First-principles data

crystal  symmetry  theory  result
AgCeKTe3  #11  hybrid DFT (HSE06)  calculated smallest direct band-gap energy E_g,dir 0.81 eV; calculated energy gap including spin-orbit interaction 0.60 eV; calculated direct band gap with SOC 0.65 eV
Tl2Fe2Br7  Cm  r2SCAN+U+rVV10  mean atomic volume 35 Å3/atom
PdNiLaP2  #129  DFT (r2SCAN)  modulus of rigidity 66.4 GPa; Young's modulus E 171 GPa; transverse contraction ratio 0.29; crystal density 7.32 g cm⁻³; bulk modulus 136 GPa; universal anisotropy index A^U 0.25
ZnSr2S3  #62  hybrid DFT (HSE06)  calculated band gap 3.4 eV